First-principles data

| Formula | Case | Functional | Remark | Result |
|---|---|---|---|---|
| bare Si(001)-2×1 surface | reaction SiH3CH3(g) → SiH2CH3* + H* (dissociative adsorption) at facing atoms of two dimer rows (bare Si and bare Si), surface cell area 2.36 nm² | HSE06-D3(BJ)//r2SCAN+rVV10 | not checked against measurements | ΔE_ads before reaction (negative if bound) -0.74 eV |
| hydroxylated α-cristobalite SiO2(101) with 4.9 single silanols per nm² | reaction O-Hf(MeCp)2(OMe)* + H2O → O-Hf(MeCp)(OH)(OMe)* + MeCpH (co-reactant's ligand exchange; following O-H* + Hf(MeCp)2Me(OMe) → O-Hf(MeCp)2(OMe)* + CH4; the grafted Hf is bonded to one O of the surface), surface cell area 1.63 nm² | RPBE//r2SCAN+rVV10 | not checked against measurements | ΔE_ads before reaction (negative if bound) -0.36 eV; E(separated products) − E(separated reactants) -0.75 eV; overall reaction energy at the best site found, separated reactants to separated products -1.08 eV; product-complex energy relative to the separated reactants (products adsorbed, not yet desorbed) -0.56 eV; product desorption energy -0.19 eV |